formula & symmetry & functional & remark & result \\
\hline
NaAgBrCl & P-6m2 & r²SCAN+rVV10 & - & electron effective mass for density of states calculations 0.31 m_0; effective density of states in the conduction band at room temperature 4.2e+18 cm^-3; energy separation to the next conduction band 3.06 eV; hole effective mass 1.0 m_0; valence-band density-of-states effective mass 3.1 m_0; effective density of states at the valence band edge at room temperature 1.4e+20 cm^-3 \\
ScNiPtSn & F-43m & DFT-r2SCAN & - & interband contribution to ε_2 at 0.5 eV 54; interband contribution to ε_2 at 0.75 eV 32; interband contribution to ε_2 at 1 eV 20; interband contribution to ε_2 at 1.25 eV 21; interband contribution to ε_2 at 1.5 eV 17; interband contribution to ε_2 at 2 eV 15 \\
Fr2TcF6 & Fm-3m & DFT-HSE06 & - & calculated min. direct gap 5.82 eV \\
LaIrP & P213 & DFT-r2SCAN & metallic, and in good metals electrons carry most of the heat & K/G 4.22; longitudinal wave speed c_L 4.31 km s⁻¹; speed of sound (transverse waves) 1.83 km s⁻¹; v_m 2.07 km s⁻¹; T_D 223 K; minimum phonon thermal conductivity 0.58 W/m-K \\